Calculated properties

## trigonal CdZn5S4Te2 in P3m1, Bi_Te center (site 1 of 2), 1/8 substitution
PBEsol results
substitutional energy: 1.57 eV